First-principles data

Formula	Symmetry	Method	Result
Au3 Co2 Fe2 Ni5	Cm	r²SCAN	magnetic moment per atom 1.2 μB/atom
C4H5NO4S	P-1	HSE06+D3	theoretical VBM–CBM gap 5.0 eV